- reaction step from MoO2Br2* and SiH3* to MoO2Br* and SiH3Br* on the Mo(110) facet: r2SCAN+rVV10//rev-vdW-DF2 (remark: the same calculation in rev-vdW-DF2 missed its lab check; a much lower path may exist; only an estimate, as no saddle converged; further bonds break past the saddle) activation barrier from the separately adsorbed reactants 5.21 eV
- Langmuir–Hinshelwood step F* + Si2H6* → SiH3SiH2* + HF* over silicon-terminated C49-TiSi2(021) (a < c < b cell): r2SCAN+rVV10//rev-vdW-DF2 (remark: the same calculation in rev-vdW-DF2 missed its lab check; a lower path, on which other bonds change too, may exist) activation barrier from the separately adsorbed reactants 1.41 eV